Simulation summary

Within r2SCAN+rVV10//rev-vdW-DF2, the reaction Co(acac)3(g) + SiH3CH3(g) → CoSi(s) + 13/5 CH2CCHCCH(g) + 3 CO2(g) + 83/10 H2(g) (acac: acetylacetonate) (remark: this method missed its lab check, putting depositions too far uphill) is found to have an electronic contribution to the reaction energy of 14.70 eV, a free energy of reaction, ΔG$_{r}$, at 200 °C and a partial pressure of 1 bar for each gas of 4.70 eV, a free energy of reaction, ΔG$_{r}$, at 300 °C and a partial pressure of 1 bar for each gas of 3.00 eV and a free energy of reaction, ΔG$_{r}$, at 400 °C and a partial pressure of 1 bar for each gas of 1.29 eV.